First-principles data

r2SCAN+rVV10 run on C2H3F2NO (space group P2_1/c) finished: bulk over shear modulus = 1.67, longitudinal sound speed = 4.16 km/s, transverse sound speed = 2.40 km/s, mean sound speed = 2.66 km/s, Debye temperature = 383 K, minimum lattice thermal conductivity = 1.2 W/(m K)
r²SCAN run on HfZrAl (space group P6_3/mmc) finished: states at Fermi level with spin-orbit coupling = 0.86 per eV per atom, cohesive energy with spin-orbit coupling = 5.41 eV/atom
r2SCAN+rVV10 run on AgCd2InS4 (space group I-42m) finished: distance to the next valence band = 0.06 eV
r²SCAN run on Ti4CuAl3 (space group Pmma) finished: nearest neighbours (Ti–Ti) = 2.70 Å, nearest neighbours (Cu–Al) = 2.75 Å, nearest neighbours (Al–Al) = 2.77 Å
r2SCAN+U run on MnFeCrO4 (space group P4_122) finished: field gradient Vzz (Mn) = 0.118 ×10²¹ V/m², field gradient's asymmetry (Mn) = 0.75, quadrupole coupling size (Mn) = 0.944 MHz, highest NQR line (Mn) = 0.260 MHz, field gradient Vzz (Fe) = -2.62 ×10²¹ V/m², field gradient's asymmetry (Fe) = 0.14
r2SCAN+rVV10 run on PbRuF7 (space group P-1) finished: electrons per atom (filled shells, Pb 6s) = 1.9, band centre from the valence band top (filled shells, Pb 6s) = -4.05 eV, electrons per atom (filled shells, Pb 6p) = 0.6, band centre from the valence band top (filled shells, Pb 6p) = -2.92 eV, electrons per atom (filled shells, Ru 4d) = 5.2, band centre from the valence band top (filled shells, Ru 4d) = -4.32 eV
r²SCAN run on TaNi4Au (space group F-43m) finished: permittivity at 633 nm (ε1) = -8.9, permittivity at 633 nm (ε2) = 22
r²SCAN run on Y3Pd4Al7 (space group C2/m) finished: absorption of a small sphere in water (400 to 700 nm) = 21 μm²/μm³, absorption of a small sphere in water (700 to 1350 nm) = 4.5 μm²/μm³